DFT results

Au2Cu5Pt2 in No. 12
functional: DFT-r2SCAN
nearest-neighbour Cu–Cu distance: 2.56 Å
shortest Cu–Au distance: 2.58 Å
shortest Pt–Cu distance: 2.59 Å

ZrPd2Cu in I4/mmm
functional: DFT-r2SCAN
shortest Pd–Cu distance: 2.79 Å
shortest Zr–Pd distance: 2.79 Å

C22H20F4I2N4O2 in No. 2
functional: r²SCAN+rVV10
shortest H–N distance: 1.02 Å
shortest C–H distance: 1.08 Å
shortest C–O distance: 1.24 Å
shortest C–N distance: 1.33 Å
shortest C–F distance: 1.34 Å
nearest-neighbour C–C distance: 1.39 Å

WCuLi4O6 in No. 5
functional: r²SCAN+U
shortest W–O distance: 1.90 Å
shortest Cu–O distance: 1.96 Å
shortest Li–O distance: 2.03 Å

AgPt4Pd2 in No. 12
functional: DFT-r2SCAN
nearest-neighbour Pt–Pt distance: 2.73 Å
shortest Pd–Ag distance: 2.77 Å

SrAg2ThBr8 in P-1
functional: r²SCAN+rVV10
shortest Ag–Br distance: 2.59 Å
shortest Th–Br distance: 2.82 Å
shortest Sr–Br distance: 2.99 Å

hP16-WB3 in No. 194
functional: DFT-r2SCAN
nearest-neighbour B–B distance: 1.71 Å
shortest W–B distance: 2.33 Å

CaCd5Cl12 in C2/m
functional: r²SCAN+rVV10
shortest Cd–Cl distance: 2.64 Å
shortest Ca–Cl distance: 2.73 Å

Bi3Pd5Ba2 in No. 72
functional: r²SCAN+rVV10
shortest Pd–Bi distance: 2.71 Å
shortest Ba–Pd distance: 3.39 Å

YRh3SiB in P-6m2
functional: DFT-r2SCAN
shortest Rh–B distance: 2.27 Å
shortest Rh–Si distance: 2.36 Å
shortest Y–B distance: 3.16 Å

Nb5Si2As in No. 140
functional: DFT-r2SCAN
nearest-neighbour Si–Si distance: 2.42 Å
shortest Nb–Si distance: 2.59 Å
shortest Nb–As distance: 2.75 Å

C14H14S2 in No. 14
functional: r²SCAN+rVV10
shortest C–H distance: 1.08 Å
nearest-neighbour C–C distance: 1.39 Å
shortest C–S distance: 1.76 Å

GaSF in Pnnm
functional: r²SCAN+rVV10
shortest Ga–F distance: 1.77 Å
shortest Ga–S distance: 2.28 Å

LaCaS2 in No. 123
functional: DFT-r2SCAN
shortest Ca–S distance: 2.90 Å
shortest La–S distance: 2.90 Å

IrKCl2F4 in No. 132
functional: DFT-r2SCAN
shortest Ir–F distance: 1.90 Å
shortest Ir–Cl distance: 2.28 Å
shortest K–F distance: 2.91 Å

NbIrCsO6 in No. 74
functional: DFT-r2SCAN
shortest Ir–O distance: 1.91 Å
shortest Nb–O distance: 1.96 Å
shortest Cs–O distance: 3.23 Å

BaMgH3F in Cmcm
functional: DFT-r2SCAN
shortest Mg–H distance: 1.87 Å
shortest Mg–F distance: 2.09 Å
shortest Ba–H distance: 2.65 Å

Al3MnZn2S8 in No. 166
functional: DFT-r2SCAN
shortest Zn–S distance: 2.33 Å
shortest Al–S distance: 2.41 Å
shortest Mn–S distance: 2.45 Å

Zn2Pt3Sr3 in No. 63
functional: DFT-r2SCAN
shortest Pt–Zn distance: 2.59 Å
shortest Sr–Pt distance: 3.07 Å

AlAg3Ca4 in No. 25
functional: DFT-r2SCAN
shortest Ag–Al distance: 2.73 Å
nearest-neighbour Ag–Ag distance: 2.84 Å
shortest Ca–Ag distance: 3.13 Å
shortest Ca–Al distance: 3.18 Å

KAgPo in P4/nmm
functional: r²SCAN+rVV10
shortest Ag–Po distance: 3.00 Å
shortest K–Ag distance: 3.55 Å

TbSm2K3Se6 in No. 12
functional: r²SCAN+rVV10
shortest Tb–Se distance: 2.89 Å
shortest Sm–Se distance: 2.93 Å
shortest K–Se distance: 3.27 Å

Cd3Tb in No. 194
functional: DFT-r2SCAN
nearest-neighbour Cd–Cd distance: 3.07 Å
shortest Tb–Cd distance: 3.15 Å

Cu2GeS3 in Fdd2
functional: DFT-r2SCAN
shortest Ge–S distance: 2.21 Å
shortest Cu–S distance: 2.27 Å